r²SCAN with HSE06 band edges gives a S dopant on a F site (S_F) in rhodium(III) fluoride (R-3c) a transition level ε(0/-1) measured down from the CBM of 0.27 eV.

r²SCAN+rVV10 gives Ba2Cu2Si (R-3m) a plasma frequency ωp of 3.12 eV, an rms band velocity at the Fermi level of 6.36 ×10⁵ m/s, a ρλ of 34.7 ×10⁻¹⁶ Ω m², a minimum plasma frequency of 1.80 eV, a largest principal value of ωp of 3.60 eV and a ρλ along the most favorable axis of 27.0 ×10⁻¹⁶ Ω m².

r²SCAN + spin-orbit coupling predicts that YMnSi2 (Cmcm) has an Y orbital magnetic moment (spin quantization axis along b) of 0.000 Bohr magnetons, a Mn orbital magnetic moment (spin quantization axis along b) of 0.023 Bohr magnetons, a m_orb(Y) for M ∥ a of -0.002 Bohr magnetons and a m_orb(Mn) for M ∥ a of 0.024 Bohr magnetons.

r²SCAN with HSE06 band edges gives the B self-interstitial (B_i) in chalcopyrite CuBSe2 (I-42d) (remark: further charges may be stable) a transition level ε(+1/-1) measured from the VBM of 1.08 eV and a transition level ε(+1/-1) measured down from the CBM of 1.31 eV.

HSE06 + spin-orbit coupling predicts that electrons in Sc2O2(SeO3) (P21/c) has an absolute Seebeck coefficient S(T = 300 K) at doping level N = 1e+21 cm⁻³ of -56 uV/K.

r²SCAN with HSE06 band edges gives a Mn dopant on a Mg site (Mn_Mg) in double perovskite lanthanum magnesium titanate (remark: further charges may be stable) a transition level ε(+5/+2) measured from the VBM of 0.19 eV.

r²SCAN+rVV10 predicts that Rb6Cl5 (C2/m) has an effective mass of holes at 6° to the bc-plane normal of 1.7 m₀, a hole effective mass at 6° from the c axis of 3.8 m₀ and an effective mass of holes in the b direction of 4.8 m₀.

r²SCAN shifted to the HSE06 gap gives Rb2PtC2 (P-3m1) a real part of the complex refractive index at 589 nm of 3.04.